Simulation summary

lead tin telluride (PbSnTe2) (space group R-3m), (11-20) facet, thickness t = 6.7 Å by DFT (LDA) => work function 4.48 eV